{"compound": "TaLaO4", "space_group": "P-4m2", "method": "DFT-PBEsol", "formation energy from the elements [eV per atom]": -2.96}